First-principles data

DD-r2SCAN run on diamond cubic Si [Fd-3m], Au on Si's site next to interstitial Li, in its lowest form at each charge (remark: the spin is unsure) finished: relaxation volume ΔV_rel of the 0 charge state = 8.8 Å³, formation energy sensitivity to equibiaxial tensile strain in the (001) plane for the defect with charge 0, ∂E_form/∂ε = -69 meV/%, rate of change of the formation energy with uniaxial-stress tensile strain along [110], q = 0, lowest value over orientations = -61 meV/%, dE_f/dε for uniaxial stress ∥ [110] (ε > 0 in tension, q = 0, max. over orientations) = -3 meV/%
GGA-PBEsol run on α-cristobalite SiO₂(101) surface with 4.9 single silanol groups per nm², band of the bend of CH bonded to two C and Hf (the 6th highest in wavenumber of 6 such; 3 modes per cell) at the reacting site before the step O-Hf(C5H5)(NMe2)(OH)* + H2O → O-Hf(C5H5)(OH)2* + HNMe2 (earlier: HfCp(NMe2)3 binds at O-H and loses NMe2 as HNMe2, then H2O replaces the grafted group's NMe2 with OH, releasing HNMe2), 1.6 nm² per periodic cell (remark: not checked against measurements; rough, from few k-points) finished: in-plane infrared intensity I_x + I_y per cell = 260 km/mol
r²SCAN run on Ge at the fcc Rh Σ9 (114)[11̄0] symmetric tilt GB, Γ = 1/1.23 atoms/nm² (remark: not checked against measurements; the host has moments that may be an artifact; the fracture surfaces are metastable) finished: solute energy at the most stable free-surface site on either side of the fracture, relative to substitutional solution in bulk Rh (negative = segregates) = -1.45 eV
LC-ωPBE-D3(BJ)/SMD//B3LYP-D4 run on aqueous-phase scission of the gallium–arsenic bond in Ga(OH)₂(H₂O)-AsH₂ (a molecular model for GaAs) by H₃PO₄, extra explicit waters: 4, etchant: 1 M, path: new group binds to the metal first (remark: this method missed its lab check; includes the metal's uptake of water; the metal may hold too few waters) finished: Gibbs energy ΔG of the Ga–As bond-breaking transition state TS3 at 25 °C referenced to infinitely separated reactants = -4.7 kJ mol⁻¹